DFT results

cubic Al (#225), in uniaxial strain normal to (100), lateral lattice held
functional: r2SCAN
bond length d of the most stretched Al–Al pair at a tensile strain of 15%: 3.039 Å
bond length d of the most stretched Al–Al pair at a tensile strain of 18%: 3.084 Å
bond length d of the most stretched Al–Al pair at a tensile strain of 21%: 3.130 Å